DFT results

tetragonal Ba1 Ge1 Rh1 Zn2 (P4/mmm) by DFT-r2SCAN -> enthalpy of formation -0.44 eV atom⁻¹
tetragonal F8 Gd1 Li2 Nd1 (I-4) by DFT-r2SCAN -> enthalpy of formation -4.00 eV atom⁻¹
rhombohedral Eu6 O12 Se1 (R-3) by DFT-r2SCAN -> enthalpy of formation -2.68 eV atom⁻¹
InGa3Al (C2/m) by DFT-r2SCAN -> enthalpy of formation 0.09 eV atom⁻¹